Within binary-encounter-Bethe (BEB) theory on Hartree-Fock orbitals with an ωB97M-V threshold, gaseous YCl3(NMe3) (name: trichloro(trimethylamine)yttrium) (remark: not checked against measurements) is found to have a Maxwell-averaged electron ionisation rate coefficient ⟨σv⟩ at Te = 2 eV of 3.6e-16 m³/s, a Maxwell-averaged electron ionisation rate coefficient ⟨σv⟩ at Te = 3 eV of 3.6e-15 m³/s, a Maxwell-averaged electron ionisation rate coefficient ⟨σv⟩ at Te = 5 eV of 2.7e-14 m³/s and a Maxwell-averaged electron ionisation rate coefficient ⟨σv⟩ at Te = 10 eV of 1.5e-13 m³/s.
gaseous SeO2Cl2 (name: dichlorodioxoselenium) was studied in binary-encounter-Bethe (BEB) theory on Hartree-Fock orbitals with an ωB97M-V threshold (remark: not checked against measurements), where its Maxwell-averaged electron ionisation rate coefficient ⟨σv⟩ at Te = 2 eV equals 6.8e-17 m³/s, its Maxwell-averaged electron ionisation rate coefficient ⟨σv⟩ at Te = 3 eV equals 9e-16 m³/s, its Maxwell-averaged electron ionisation rate coefficient ⟨σv⟩ at Te = 5 eV equals 8.4e-15 m³/s and its Maxwell-averaged electron ionisation rate coefficient ⟨σv⟩ at Te = 10 eV equals 5.7e-14 m³/s.
gaseous Co(iPr-amd) (name: (N,N'-diisopropylacetamidinato)cobalt) was studied in binary-encounter-Bethe (BEB) theory on G0W0 levels//ωB97X-D3(BJ) (remark: not checked against measurements), where its Maxwell-averaged electron ionisation rate coefficient ⟨σv⟩ at Te = 2 eV equals 1.7e-15 m³/s, its Maxwell-averaged electron ionisation rate coefficient ⟨σv⟩ at Te = 3 eV equals 9.7e-15 m³/s, its Maxwell-averaged electron ionisation rate coefficient ⟨σv⟩ at Te = 5 eV equals 5.1e-14 m³/s and its Maxwell-averaged electron ionisation rate coefficient ⟨σv⟩ at Te = 10 eV equals 2.4e-13 m³/s.
Within binary-encounter-Bethe (BEB) theory on G0W0 levels//ωB97X-D3(BJ), gaseous AsO2F (name: fluorodioxoarsenic) (remark: not checked against measurements) is found to have a Maxwell-averaged electron ionisation rate coefficient ⟨σv⟩ at Te = 2 eV of 4.2e-17 m³/s, a Maxwell-averaged electron ionisation rate coefficient ⟨σv⟩ at Te = 3 eV of 5.5e-16 m³/s, a Maxwell-averaged electron ionisation rate coefficient ⟨σv⟩ at Te = 5 eV of 5.1e-15 m³/s and a Maxwell-averaged electron ionisation rate coefficient ⟨σv⟩ at Te = 10 eV of 3.5e-14 m³/s.
Within binary-encounter-Bethe (BEB) theory on G0W0 levels//ωB97X-D3(BJ), gaseous O2CH (name: the neutral radical of the formato ligand) (remark: not checked against measurements) is found to have a Maxwell-averaged electron ionisation rate coefficient ⟨σv⟩ at Te = 2 eV of 3.4e-17 m³/s, a Maxwell-averaged electron ionisation rate coefficient ⟨σv⟩ at Te = 3 eV of 4.1e-16 m³/s, a Maxwell-averaged electron ionisation rate coefficient ⟨σv⟩ at Te = 5 eV of 3.7e-15 m³/s and a Maxwell-averaged electron ionisation rate coefficient ⟨σv⟩ at Te = 10 eV of 2.5e-14 m³/s.
gaseous Ni(OMe) (name: methoxonickel) was studied in binary-encounter-Bethe (BEB) theory on G0W0 levels//ωB97X-D3(BJ) (remark: not checked against measurements), where its Maxwell-averaged electron ionisation rate coefficient ⟨σv⟩ at Te = 2 eV equals 4.3e-16 m³/s, its Maxwell-averaged electron ionisation rate coefficient ⟨σv⟩ at Te = 3 eV equals 2.7e-15 m³/s, its Maxwell-averaged electron ionisation rate coefficient ⟨σv⟩ at Te = 5 eV equals 1.5e-14 m³/s and its Maxwell-averaged electron ionisation rate coefficient ⟨σv⟩ at Te = 10 eV equals 6.7e-14 m³/s.
Within binary-encounter-Bethe (BEB) theory on G0W0 levels//ωB97X-D3(BJ), gaseous La(NEtMe)2(OH) (name: bis(ethylmethylamido)(hydroxo)lanthanum) (remark: not checked against measurements) is found to have a Maxwell-averaged electron ionisation rate coefficient ⟨σv⟩ at Te = 2 eV of 1.7e-15 m³/s, a Maxwell-averaged electron ionisation rate coefficient ⟨σv⟩ at Te = 3 eV of 1e-14 m³/s, a Maxwell-averaged electron ionisation rate coefficient ⟨σv⟩ at Te = 5 eV of 5.3e-14 m³/s and a Maxwell-averaged electron ionisation rate coefficient ⟨σv⟩ at Te = 10 eV of 2.4e-13 m³/s.
Within binary-encounter-Bethe (BEB) theory on G0W0 levels//ωB97X-D3(BJ), gaseous Ru(MeCp)(dmpd) (name: (2,4-dimethylpentadienyl)(methylcyclopentadienyl)ruthenium) (remark: not checked against measurements) is found to have a Maxwell-averaged electron ionisation rate coefficient ⟨σv⟩ at Te = 2 eV of 2.6e-15 m³/s, a Maxwell-averaged electron ionisation rate coefficient ⟨σv⟩ at Te = 3 eV of 1.5e-14 m³/s, a Maxwell-averaged electron ionisation rate coefficient ⟨σv⟩ at Te = 5 eV of 7.4e-14 m³/s and a Maxwell-averaged electron ionisation rate coefficient ⟨σv⟩ at Te = 10 eV of 3.3e-13 m³/s.
Within binary-encounter-Bethe (BEB) theory on G0W0 levels//ωB97X-D3(BJ), gaseous GaF3(thf) (name: trifluoro(tetrahydrofuran)gallium) (remark: not checked against measurements) is found to have a Maxwell-averaged electron ionisation rate coefficient ⟨σv⟩ at Te = 2 eV of 1e-16 m³/s, a Maxwell-averaged electron ionisation rate coefficient ⟨σv⟩ at Te = 3 eV of 1.3e-15 m³/s, a Maxwell-averaged electron ionisation rate coefficient ⟨σv⟩ at Te = 5 eV of 1.3e-14 m³/s and a Maxwell-averaged electron ionisation rate coefficient ⟨σv⟩ at Te = 10 eV of 8.8e-14 m³/s.
Within binary-encounter-Bethe (BEB) theory on G0W0 levels//ωB97X-D3(BJ), gaseous TaI3 (name: tantalum triiodide) (remark: not checked against measurements; a ground state's spin is unsure) is found to have a Maxwell-averaged electron ionisation rate coefficient ⟨σv⟩ at Te = 2 eV of 1.5e-15 m³/s, a Maxwell-averaged electron ionisation rate coefficient ⟨σv⟩ at Te = 3 eV of 9.8e-15 m³/s, a Maxwell-averaged electron ionisation rate coefficient ⟨σv⟩ at Te = 5 eV of 5.1e-14 m³/s and a Maxwell-averaged electron ionisation rate coefficient ⟨σv⟩ at Te = 10 eV of 2.1e-13 m³/s.
gaseous Sr(allyl)2 (name: bis(allyl)strontium) was studied in binary-encounter-Bethe (BEB) theory on G0W0 levels//ωB97X-D3(BJ) (remark: not checked against measurements), where its Maxwell-averaged electron ionisation rate coefficient ⟨σv⟩ at Te = 2 eV equals 1.9e-15 m³/s, its Maxwell-averaged electron ionisation rate coefficient ⟨σv⟩ at Te = 3 eV equals 9.6e-15 m³/s, its Maxwell-averaged electron ionisation rate coefficient ⟨σv⟩ at Te = 5 eV equals 4.4e-14 m³/s and its Maxwell-averaged electron ionisation rate coefficient ⟨σv⟩ at Te = 10 eV equals 1.8e-13 m³/s.
Within binary-encounter-Bethe (BEB) theory on G0W0 levels//ωB97X-D3(BJ), gaseous NI (name: nitrogen monoiodide) (remark: not checked against measurements) is found to have a Maxwell-averaged electron ionisation rate coefficient ⟨σv⟩ at Te = 2 eV of 2.1e-16 m³/s, a Maxwell-averaged electron ionisation rate coefficient ⟨σv⟩ at Te = 3 eV of 1.8e-15 m³/s, a Maxwell-averaged electron ionisation rate coefficient ⟨σv⟩ at Te = 5 eV of 1.1e-14 m³/s and a Maxwell-averaged electron ionisation rate coefficient ⟨σv⟩ at Te = 10 eV of 5.3e-14 m³/s.
Within binary-encounter-Bethe (BEB) theory on G0W0 levels//ωB97X-D3(BJ), gaseous TiCp(NH2)2 (name: diamido(cyclopentadienyl)titanium) (remark: not checked against measurements) is found to have a Maxwell-averaged electron ionisation rate coefficient ⟨σv⟩ at Te = 2 eV of 1.2e-15 m³/s, a Maxwell-averaged electron ionisation rate coefficient ⟨σv⟩ at Te = 3 eV of 7.1e-15 m³/s, a Maxwell-averaged electron ionisation rate coefficient ⟨σv⟩ at Te = 5 eV of 3.8e-14 m³/s and a Maxwell-averaged electron ionisation rate coefficient ⟨σv⟩ at Te = 10 eV of 1.7e-13 m³/s.
gaseous CoCp(C2H4) (name: (cyclopentadienyl)(ethylene)cobalt) was studied in binary-encounter-Bethe (BEB) theory on G0W0 levels//ωB97X-D3(BJ) (remark: not checked against measurements), where its Maxwell-averaged electron ionisation rate coefficient ⟨σv⟩ at Te = 2 eV equals 1e-15 m³/s, its Maxwell-averaged electron ionisation rate coefficient ⟨σv⟩ at Te = 3 eV equals 6.2e-15 m³/s, its Maxwell-averaged electron ionisation rate coefficient ⟨σv⟩ at Te = 5 eV equals 3.3e-14 m³/s and its Maxwell-averaged electron ionisation rate coefficient ⟨σv⟩ at Te = 10 eV equals 1.6e-13 m³/s.
gaseous Mg(NH2)(NHtBu) (name: amido(tert-butylamido)magnesium) was studied in binary-encounter-Bethe (BEB) theory on Hartree-Fock orbitals with an ωB97M-V threshold (remark: not checked against measurements), where its Maxwell-averaged electron ionisation rate coefficient ⟨σv⟩ at Te = 2 eV equals 7.3e-16 m³/s, its Maxwell-averaged electron ionisation rate coefficient ⟨σv⟩ at Te = 3 eV equals 4.7e-15 m³/s, its Maxwell-averaged electron ionisation rate coefficient ⟨σv⟩ at Te = 5 eV equals 2.7e-14 m³/s and its Maxwell-averaged electron ionisation rate coefficient ⟨σv⟩ at Te = 10 eV equals 1.3e-13 m³/s.
gaseous WF2(NH2) (name: amidodifluorotungsten) was studied in binary-encounter-Bethe (BEB) theory on G0W0 levels//ωB97X-D3(BJ) (remark: not checked against measurements; a ground state's spin is unsure), where its Maxwell-averaged electron ionisation rate coefficient ⟨σv⟩ at Te = 2 eV equals 8e-16 m³/s, its Maxwell-averaged electron ionisation rate coefficient ⟨σv⟩ at Te = 3 eV equals 4.2e-15 m³/s, its Maxwell-averaged electron ionisation rate coefficient ⟨σv⟩ at Te = 5 eV equals 1.9e-14 m³/s and its Maxwell-averaged electron ionisation rate coefficient ⟨σv⟩ at Te = 10 eV equals 8.2e-14 m³/s.
gaseous SnF(OH) (name: fluoro(hydroxo)tin) was studied in binary-encounter-Bethe (BEB) theory on G0W0 levels//ωB97X-D3(BJ) (remark: not checked against measurements), where its Maxwell-averaged electron ionisation rate coefficient ⟨σv⟩ at Te = 2 eV equals 1.2e-16 m³/s, its Maxwell-averaged electron ionisation rate coefficient ⟨σv⟩ at Te = 3 eV equals 1.2e-15 m³/s, its Maxwell-averaged electron ionisation rate coefficient ⟨σv⟩ at Te = 5 eV equals 8.2e-15 m³/s and its Maxwell-averaged electron ionisation rate coefficient ⟨σv⟩ at Te = 10 eV equals 4.5e-14 m³/s.
gaseous Ge(SiH3)4 (name: tetrakis(silyl)germane) was studied in binary-encounter-Bethe (BEB) theory on G0W0 levels//ωB97X-D3(BJ) (remark: not checked against measurements), where its Maxwell-averaged electron ionisation rate coefficient ⟨σv⟩ at Te = 2 eV equals 7.9e-16 m³/s, its Maxwell-averaged electron ionisation rate coefficient ⟨σv⟩ at Te = 3 eV equals 6.3e-15 m³/s, its Maxwell-averaged electron ionisation rate coefficient ⟨σv⟩ at Te = 5 eV equals 4e-14 m³/s and its Maxwell-averaged electron ionisation rate coefficient ⟨σv⟩ at Te = 10 eV equals 1.9e-13 m³/s.
Within binary-encounter-Bethe (BEB) theory on G0W0 levels//ωB97X-D3(BJ), gaseous Hf(CH2Ph)Cl3 (name: (benzyl)trichlorohafnium) (remark: not checked against measurements) is found to have a Maxwell-averaged electron ionisation rate coefficient ⟨σv⟩ at Te = 2 eV of 8.4e-16 m³/s, a Maxwell-averaged electron ionisation rate coefficient ⟨σv⟩ at Te = 3 eV of 6.8e-15 m³/s, a Maxwell-averaged electron ionisation rate coefficient ⟨σv⟩ at Te = 5 eV of 4.4e-14 m³/s and a Maxwell-averaged electron ionisation rate coefficient ⟨σv⟩ at Te = 10 eV of 2.2e-13 m³/s.
Within binary-encounter-Bethe (BEB) theory on G0W0 levels//ωB97X-D3(BJ), gaseous Hf(NH2)(NMe2) (name: amido(dimethylamido)hafnium) (remark: not checked against measurements) is found to have a Maxwell-averaged electron ionisation rate coefficient ⟨σv⟩ at Te = 2 eV of 2.9e-15 m³/s, a Maxwell-averaged electron ionisation rate coefficient ⟨σv⟩ at Te = 3 eV of 1.2e-14 m³/s, a Maxwell-averaged electron ionisation rate coefficient ⟨σv⟩ at Te = 5 eV of 4.6e-14 m³/s and a Maxwell-averaged electron ionisation rate coefficient ⟨σv⟩ at Te = 10 eV of 1.7e-13 m³/s.
Within binary-encounter-Bethe (BEB) theory on Hartree-Fock orbitals with an ωB97M-V threshold, gaseous YCp2(SiH3) (name: bis(cyclopentadienyl)(silyl)yttrium) (remark: not checked against measurements) is found to have a Maxwell-averaged electron ionisation rate coefficient ⟨σv⟩ at Te = 2 eV of 1.8e-15 m³/s, a Maxwell-averaged electron ionisation rate coefficient ⟨σv⟩ at Te = 3 eV of 1.1e-14 m³/s, a Maxwell-averaged electron ionisation rate coefficient ⟨σv⟩ at Te = 5 eV of 5.4e-14 m³/s and a Maxwell-averaged electron ionisation rate coefficient ⟨σv⟩ at Te = 10 eV of 2.4e-13 m³/s.
Within binary-encounter-Bethe (BEB) theory on G0W0 levels//ωB97X-D3(BJ), gaseous ZnCl(NiPr2) (name: chloro(diisopropylamido)zinc) (remark: not checked against measurements) is found to have a Maxwell-averaged electron ionisation rate coefficient ⟨σv⟩ at Te = 2 eV of 6.5e-16 m³/s, a Maxwell-averaged electron ionisation rate coefficient ⟨σv⟩ at Te = 3 eV of 5e-15 m³/s, a Maxwell-averaged electron ionisation rate coefficient ⟨σv⟩ at Te = 5 eV of 3.3e-14 m³/s and a Maxwell-averaged electron ionisation rate coefficient ⟨σv⟩ at Te = 10 eV of 1.7e-13 m³/s.
Within binary-encounter-Bethe (BEB) theory on G0W0 levels//ωB97X-D3(BJ), gaseous BMe(NEt2) (name: (diethylamido)(methyl)boron) (remark: not checked against measurements) is found to have a Maxwell-averaged electron ionisation rate coefficient ⟨σv⟩ at Te = 2 eV of 7.5e-16 m³/s, a Maxwell-averaged electron ionisation rate coefficient ⟨σv⟩ at Te = 3 eV of 4.7e-15 m³/s, a Maxwell-averaged electron ionisation rate coefficient ⟨σv⟩ at Te = 5 eV of 2.7e-14 m³/s and a Maxwell-averaged electron ionisation rate coefficient ⟨σv⟩ at Te = 10 eV of 1.4e-13 m³/s.
gaseous MoBr(CO)3 (name: bromotricarbonylmolybdenum) was studied in binary-encounter-Bethe (BEB) theory on G0W0 levels//ωB97X-D3(BJ) (remark: not checked against measurements), where its Maxwell-averaged electron ionisation rate coefficient ⟨σv⟩ at Te = 2 eV equals 6.9e-16 m³/s, its Maxwell-averaged electron ionisation rate coefficient ⟨σv⟩ at Te = 3 eV equals 4.8e-15 m³/s, its Maxwell-averaged electron ionisation rate coefficient ⟨σv⟩ at Te = 5 eV equals 2.8e-14 m³/s and its Maxwell-averaged electron ionisation rate coefficient ⟨σv⟩ at Te = 10 eV equals 1.3e-13 m³/s.